Computed values

r2SCAN run on intermetallic Y2Zn17 in R-3m, No. 166, DFT-r2SCAN optimised crystal structure finished: ρ₀λ product along a (constant mean free path approximation) = 19.9 ×10⁻¹⁶ Ω m², resistivity–mean free path product for transport along c, constant-λ approximation = 18.9 ×10⁻¹⁶ Ω m², ρλ product (constant mean free path, from the direction-averaged conductivity) = 19.6 ×10⁻¹⁶ Ω m²
HSE06 (relaxed in HSE06) run on oxygen interstitial in a-InGaZnO4, peroxide when q = 0, with d(O–Ga) = 1.95, 2.16 Å for one O, d(O–Zn) = 1.99 Å and d(O–Ga) = 2.03 Å for the other (remark: a learned potential made the glass; not checked against measurements, and a related check on crystals missed; the RPA puts such levels lower in energy; one site in one model; includes a lasting rearrangement of the glass) finished: charge-state transition level (-2/0) under the CBM = 0.56 eV
HSE06-D3(BJ)//r2SCAN+rVV10 run on β-Si3N4(0001) with 6.0 NH2 and 6.0 NH per nm², etch step (*N)SiF3 + H2O(g) → *NH + SiF3(OH)(g) (H2O breaking the last Si-N back bond; once the site has reacted with 2 HF; the site also has a dative bond), 1.50 nm² cell (remark: not checked against measurements; the reference surface relaxed to a lower form) finished: ΔE_ads before reaction (negative if bound) = -0.53 eV, ΔE (separated reactants → separated products) = -0.12 eV, ΔE from separated reactants to adsorbed products, prior to desorption = -0.97 eV, desorption energy (E_des) of the gas-phase product = 0.85 eV
transition-state theory on HSE06-D3(BJ)//r2SCAN+rVV10 run on amorphous SiO2 with 4.1 OH per nm², reaction [C4H10O2Si]H* + MoO2Cl2 → [C4H10O2Si]MoO2Cl* + HCl at a full inhibitor layer of butyltrihydroxysilane (bound by Si(nBu)(OH)3 + H* → SiC4H11O2* + H2O; 2.8 per nm²), 1.45 nm² cell, gas at 10 Pa (remark: not checked against measurements; one patch of a glass that a learned potential made; the slab has a lower form; with estimated vibrations) finished: base-10 logarithm of the per-site net rate in s⁻¹ at 250 °C, assuming no competing reactions = 1.2, base-10 logarithm of the per-site net rate in s⁻¹ at 400 °C, assuming no competing reactions = 0.7, base-10 logarithm of the per-site net rate in s⁻¹ at 550 °C, assuming no competing reactions = 0.5
PBE0-D3(BJ)//ωB97X-D3(BJ) run on gas-phase ion-pair formation e⁻ + c-C3F6O → C2F3O⁺ (SMILES F[C]1OC1(F)F) (rearranged) + CF3⁻ + e⁻, parent molecule: hexafluoropropylene oxide (remark: not checked against measurements) finished: thermodynamic threshold energy at 0 K = 10.53 eV
r2SCAN+rVV10 run on bare Mo(110), reaction MoO2Cl2 → MoO2Cl* + Cl* at a full inhibitor layer of bis(dimethylamino)dimethylsilane (bound by SiMe2(NMe2)2 → SiC6H17N2* + ½ H2; 2.0 per nm²), 1.54 nm² cell (remark: not checked against measurements; the inhibitors move aside, over an unknown barrier) finished: adsorbed-product state energy with respect to the isolated reactants = -4.90 eV
RPBE ΔSCF on r2SCAN+rVV10 geometries run on bare Ru(0001) surface, surface Ru atom (bonded to 9 Ru, and to Si of the adsorbate; level with the adsorbate-free surface's top heavy atom; one of 2 alike) beside reacted SiI4 (split into Si (on Ru) and 4 × I (on Ru)), surface coverage 0.99 nm⁻² (remark: its lab check passed, but had no case like this; other products may be lower) finished: ruthenium 3d5/2 electron binding energy below the Fermi level after calibration against a single experimental peak = 279.54 eV, XPS chemical shift of Ru 3d5/2 from the substrate component = -0.45 eV
CCSD(T)-corrected RPA+rSE//r2SCAN+rVV10 run on MoO2Cl2 on the 2×1 reconstructed Si(100) surface terminated by one Cl per dimer atom, molecular adsorption, coverage 0.85 nm⁻² (remark: not checked against measurements; at best metastable, as a reacted form is lower in r2SCAN+rVV10) finished: E_ads (negative for stable adsorption) = -0.33 eV
r2SCAN run on interstitial O at the (114)[1-10] symmetric tilt grain boundary in C11b WSi2, most stable site, one solute atom per 0.82 nm² finished: distance from the O solute to the nearest Si atom = 1.65 angstrom, O solute charge from Bader analysis = -1.70 e, Voronoi cell volume of the O solute = 10.5 Å3
r2SCAN run on Cl on O's site in amorphous Ga2O3, charge +1, as a chloride ion, with Cl bonded to Ga at 2.35 Å, Ga at 2.46 Å (remark: a learned potential made the glass) finished: harmonic frequency of the defect's highest localized mode with the host clamped = 262 cm⁻¹, Bader effective charge of that Cl = -0.66 e
PBEsol ΔSCF on r2SCAN geometries run on m-HfO2, lithium-for-hafnium substitution, charge -1, atom: O with 1 O at 1.49 Å, 1 Li at 2.09 Å and 1 Hf at 2.15 Å, 2.1 Å from the defect (remark: such values missed their lab check) finished: O 1s XPS chemical shift vs. the equivalent site in the defect-free crystal = 1.46 eV, O 1s core-level binding energy shift relative to the average over O sites in the perfect crystal = 1.23 eV
harmonic transition-state theory on optB88-vdW//rev-vdW-DF2 run on formation of Mo* and Br* from MoBr* on Si-terminated tetragonal MoSi2(112) precovered with 12.1 × 10¹⁴ O atoms/cm², lateral cell area: 1.24 nm² (remark: the same calculation in rev-vdW-DF2 missed its lab check on clean surfaces' barriers; the surface itself rearranges; the layer rearranges into a higher form than its reference, and a lower one may exist; an adsorbed atom has sunk below the surface; the layer has a lower arrangement that the search missed; may include a further rebuilding of the surface) finished: log10(k_rev/s⁻¹) at 300 °C, per site at unit coverages = 8.5
HSE06 on r2SCAN geometries run on amorphous-phase In2O3, In atom (bonded to 6 O at 2.09 to 2.24 Å), sample 1, generated by quenching, no defect introduced (remark: such values missed their lab check, which had only other elements; a learned potential made the glass) finished: QCC C_Q for In-115 = -98 MHz
r2SCAN+rVV10 run on TiN (100), bare, reaction [C2H5O]* + Mo(PhEt)2 → [C2H5O]Mo(PhEt)* + PhEt (Mo(PhEt)2 = bis(ethylbenzene)molybdenum) at a full inhibitor layer of ethanol (bound by EtOH → C2H5O* + ½ H2; 6.7 per nm²), less one molecule per cell,, slab cell with a surface area of 1.78 nm² (remark: not checked against measurements; the separated products may be too high) finished: reaction energy between isolated reactants and isolated products = 1.41 eV